| crystal | symmetry | case | functional | remark | result |
|---|---|---|---|---|---|
| Ga4ZnIr3Ca2 | No. 115 | Hg_Ga defect (site 2 of 3), 1 in 16 | GGA-PBEsol | - | electronic density of states near the Fermi level (within about 0.4 eV) 0.448 states/eV per atom |
| Sr2ZnNBi(010) surface | No. 11 | 8.4 Å film | vdW-DF-cx | - | theoretical electronic band gap 0.73 eV |
| Pd2Si | No. 157 | Ni_Pd defect (4-fold site), 1 in 18 | r²SCAN | - | electronic density of states near the Fermi level (within about 0.4 eV) 0.220 states/eV per atom |
| GaIn2Ag3Se6 | No. 5 | Pb_In defect (site 1 of 3), 1 in 4 | r²SCAN | - | lattice parameter along the a axis 8.631 angstrom; cell parameter along the b axis 11.79 angstrom; lattice parameter c 13.68 angstrom; average of the 4 shortest interatomic distances from the doping site 2.821 angstrom; relative change in volume per atom 1.906 % |
| Cd3BeS4(100) surface | No. 121 | 11.2 Å film | r2SCAN+rVV10 | - | VBM depth below vacuum 6.38 eV |
| NiGeP3 | No. 9 | V_Ni[0] defect, 30-atom cell | r²SCAN | - | average outward displacement of the defect's nearest neighbors -0.061 angstrom; maximum displacement of a host atom from its unrelaxed position 0.364 angstrom |
| V2Nb | No. 194 | - | HSE12s | - | electronic density of states near the Fermi level (within about 0.4 eV) 0.800 states/eV per atom |
| ordered Mg2In2.5Ga0.5 | No. 2 | V_In[0] defect (next to 1 Ga, 4 In and 7 Mg), 30-atom cell, from the pure elements | GGA-PBEsol | - | formation energy 0.68 eV |
| Bi4Ag4Pb3Ca | No. 8 | - | HSE | doubtful: it includes the strain energy of another functional's geometry | E_form -0.12 eV/atom |
| Ti2TaNi2Al5 | P4/mbm | (100) surface, 17.2 Å film | LDA | - | electronic density of states near the Fermi level (within about 0.2 eV) 0.624 states/eV per atom |
| Pb2CGe | R3m | (11-20) surface, 8.1 Å film | GGA-PBEsol | - | E_surf -0.15 J/m2 |
| Sc4SnBiN2 | P-6m2 | neutral Sc-on-Bi antisite, 32-atom cell, from the pure elements | r2SCAN+SOC | doubtful: it includes the strain energy of another functional's geometry | formation energy 0.70 eV |